First-principles data

bismuth magnesium titanate in No. 99 by r²SCAN shifted to the HSE06 gap => calculated energy difference ΔE (absorption onset minus band gap) 1.06 eV, optical absorption edge at 10 μm⁻¹ (direct transitions only) 3.64 eV, absorption coefficient at 589 nm from direct transitions 0.00 per μm, ideal solar cell efficiency for a 0.5 μm thick absorber with direct absorption only 1.1 %
Cs₅Pb₂S₄ in No. 12 by r²SCAN+rVV10 => unscreened plasma frequency 1.44 eV, rms Fermi velocity ⟨v_F²⟩^(1/2) 6.88 ×10⁵ m/s, ρ_0λ product 163 ×10⁻¹⁶ Ω m², lowest free-carrier plasma energy 0.08 eV, largest principal plasma frequency 2.49 eV, figure of merit ρλ along the optimal transport axis 54.6 ×10⁻¹⁶ Ω m²
MnGa₂ in No. 123 by r2SCAN => average Mn Bader charge 0.14 e, average Ga Bader charge -0.07 e
EuAgSb in No. 194 by r²SCAN+rVV10 => E_f -0.86 eV/atom